Calculated properties

CsTl2VBr8 (space group P2/m)
functional: r2SCAN+rVV10
unsigned on-site spin magnetic moment (V, w/ SOC): 1.45 Bohr magnetons

SnTl2KBr6 (space group #14)
functional: r2SCAN+rVV10
unsigned on-site spin magnetic moment (Sn, w/ SOC): 0.24 Bohr magnetons